Task: estimate the r²SCAN+rVV10 result for an orthorhombic Sr2Ta2O7(010)/cubic Si(110) junction, fit 3.
Answer: work of separation 0.663 J/m², shortest distance across 1.73 Å and interface dipole -2.31 eV

Q: What does r²SCAN+rVV10 give for a spinel ZnRh2O4(110)/cubic BaSnO3(110) junction, fit 2?
A: The work of separation is 3.06 J/m², the shortest distance across is 1.89 Å and the interface dipole is 0.874 eV.